1. Cu (Fm-3m), adsorbed atomic P on the (100) surface, unreconstructed, with the step along [011], on the vicinal (9 -1 1) surface with terraces 11.4 Å wide, one P per 7.6 Å of step: RPBE on rescaled PBEsol geometries (remark: the same calculation in r2SCAN+rVV10 missed its lab check; the binding is too near zero to tell its sign) terrace-to-step segregation energy (lowest-energy site on each, positive for enrichment at steps) 0.02 eV, change in step line energy upon P segregation from the terrace to the step edge -3 meV/Å, log₁₀(θ_step/θ_terrace) for the most favorable step and terrace sites in the dilute Boltzmann limit at 25 °C 0.4, log₁₀(θ_step/θ_terrace) for the most favorable step and terrace sites in the dilute Boltzmann limit at 200 °C 0.2, log₁₀(θ_step/θ_terrace) for the most favorable step and terrace sites in the dilute Boltzmann limit at 400 °C 0.2